Task: estimate the harmonic transition-state theory on RPBE//rev-vdW-DF2 result for the reaction O3* → O2* + O* on Ir(111) precovered with 1.9 hfac per nm² (1.61 nm² cell, hfac: hexafluoroacetylacetonate) (remark: the layer rearranges into a higher form than its reference, and a lower one may exist; an adsorbed state may be short-lived; it may split as it lands; no saddle, as the path falls straight to the products).
Answer: lg(k_fwd/s⁻¹) at 200 °C 13.0, lg(k_fwd/s⁻¹) at 300 °C 13.1 and lg(k_fwd/s⁻¹) at 400 °C 13.1

Q: What does harmonic transition-state theory on optB88-vdW//rev-vdW-DF2 give for the reaction MoO(OH)Cl2* + H* → MoOCl2* + H2O* on Mo/Si-terminated tetragonal MoSi2(110) (remark: the same calculation in rev-vdW-DF2 missed its lab check on barriers; the saddle is only one stage's, and another may be higher; DFT didn't follow the whole path)?
A: The base-10 logarithm of the per-site forward rate constant in s⁻¹ at 200 °C and unit coverages is -2.8, the base-10 logarithm of the per-site forward rate constant in s⁻¹ at 300 °C and unit coverages is -0.1, the base-10 logarithm of the per-site forward rate constant in s⁻¹ at 400 °C and unit coverages is 1.8 and the log10 of the backward rate constant in site⁻¹ s⁻¹ at 300 °C and unit coverages is 4.6.